Computed values

Sr₂Y₂CP₂ in No. 123 by r²SCAN → E_form -1.10 eV/atom
Mn₄N₃ in No. 129 by r²SCAN → E_form -0.58 eV/atom
Zn₃Mo₂O₉ in No. 11 by r²SCAN → E_form -1.93 eV/atom
NdPd₃H₄ in No. 18 by r²SCAN+rVV10 → E_form -0.45 eV/atom
Cu₂As in No. 129, spin polarisation off by r²SCAN+rVV10 → E_form 0.00 eV/atom
fluorite-type SrCl₂ in No. 225 by r²SCAN → E_form -2.85 eV/atom [experiment: formation enthalpy = -828.4 kJ/mol (298 K)]
SrAg₅Bi₃ in No. 1 by r²SCAN → E_form -0.21 eV/atom
(C₄H₄N₂)(As₄O₆)₂ in No. 12 by HSE06+D3 → E_form -0.75 eV/atom
AuCrSnTe₅ in No. 11 by r²SCAN+rVV10 → E_form -0.22 eV/atom
Sc2MoO5 in P4/m by r²SCAN → E_form -3.08 eV/atom
Pd₆Se in No. 62 by r²SCAN → E_form -0.04 eV/atom
Ge2S3F2 in C2221 by r²SCAN+rVV10 → E_form -1.16 eV/atom
NaFeSe₂ in No. 15 by r²SCAN+rVV10 → E_form -0.74 eV/atom
Tl₄In₂Se₅ in No. 157 by HSE06+D3 → E_form -0.50 eV/atom
Ag₃Ge₂ in No. 164 by r²SCAN → E_form 0.31 eV/atom
WC-type MoN in No. 187 by r²SCAN → E_form -0.41 eV/atom [experiment: MoN (phase not stated): formation enthalpy = -0.363 eV/atom]
TcAg₂Zn in No. 164 by r²SCAN → E_form -0.01 eV/atom
Tl₂Sb₂SeS₃ in No. 2 by vdW-DF-cx → E_form -0.33 eV/atom
FeScSe₃ in No. 141 by r²SCAN+rVV10 → E_form -1.10 eV/atom
RuSi2O6 in P21 by r²SCAN → E_form -2.35 eV/atom
HfZrCo₄Si₂ in No. 156 by r²SCAN → E_form -0.59 eV/atom
Pa₂ZnSi₂ in No. 127 by r²SCAN → E_form -0.39 eV/atom
Mn₂WO₇ in No. 9 by r²SCAN+U+rVV10 → E_form -1.90 eV/atom
Pa2W3Si4 in P21/c by r²SCAN → E_form -0.40 eV/atom